formula	symmetry	system	functional	atomic volume [A^3/atom]
SrCaNb₂O₆	No. 123	2/2 SL	MACE-MPA-0 (machine-learned potential)	13.4